Computed values

PdAl<sub>2</sub>Cl<sub>8</sub> (palladium aluminum chloride) [P2<sub>1</sub>/c]; r2SCAN+rVV10; principal EFG component V<sub>zz</sub> at the Al site: 2.85 ×10²¹ V/m²; Al quadrupolar asymmetry parameter η<sub>Q</sub>: 0.76; magnitude of C<sub>Q</sub>(Al): 10.1 MHz; highest-frequency Al NQR line: 2.78 MHz
ScHoO<sub>2</sub>Se [P2<sub>1</sub>/m]; r2SCAN meta-GGA; principal EFG component V<sub>zz</sub> at the Sc site: 4.12 ×10²¹ V/m²; Sc quadrupolar asymmetry parameter η<sub>Q</sub>: 0.57; magnitude of C<sub>Q</sub>(Sc): 21.9 MHz; highest-frequency Sc NQR line: 4.53 MHz; principal EFG component V<sub>zz</sub> at the Se site: 4.16 ×10²¹ V/m²; Se quadrupolar asymmetry parameter η<sub>Q</sub>: 0.62
La6Rh3Zn [P21/m]; r2SCAN meta-GGA; ΔH<sub>f</sub>: -0.6 eV/atom
K3MoN3 [Cmcm]; r2SCAN meta-GGA; electron DOS mass m<sub>de</sub>: 1.1 m₀; effective density of states in the conduction band at 300 K: 2.7e+19 cm⁻³; energy separation to the next conduction band: 1.20 eV; hole effective mass m<sub>h</sub>*: 5.3 m₀; valence-band density-of-states effective mass: 9.9 m₀; effective density of states in the valence band at 300 K: 7.8e+20 cm⁻³
intermetallic TaNb<sub>14</sub>Sn [P4/mmm]; r2SCAN meta-GGA; d<sub>NN</sub>(Nb–Nb): 2.81 Å; shortest Ta–Nb distance: 2.86 Å; shortest Nb–Sn distance: 2.94 Å
InTlSiF<sub>6</sub> [P3m1]; r2SCAN shifted to the HSE06 gap + spin-orbit coupling; zero-frequency electronic refractive index: 1.74; electronic contribution to the dielectric constant: 3.03; optical constant n at 589 nm: 1.78; birefringence in the long-wavelength limit: 0.023; optical birefringence at 589 nm: 0.025; Abbe value: 24
Tl<sub>3</sub>CeAc<sub>2</sub>Se<sub>6</sub> (thallium cerium actinium selenide) [C2/m]; HSE06 hybrid DFT; theoretical energy gap: 2.3 eV
Ca5Ir19Si12 [P-62m]; r2SCAN meta-GGA; Ir 5d electron count per atom (filled states): 8.2; E<sub>F</sub>-referenced center of mass of the occupied Ir 5d partial DOS: -3.24 eV; Si 3p electron count per atom (filled states): 2.9; E<sub>F</sub>-referenced center of mass of the occupied Si 3p partial DOS: -4.55 eV